Computed values

ordered HgS0.5Se0.5 (R3m) (ordered R3m structure with 50% unlike-atom pairs) was studied in DFT (PBEsol), where its energy relative to the R3m order with 25% unlike pairs equals 0.134 meV/atom.
ordered CdS0.5Te0.5 (R3m) (ordered R3m structure with 38% unlike-atom pairs) was studied in DFT (r2SCAN), where its energy relative to the R3m order with 25% unlike pairs equals 0.648 meV/atom.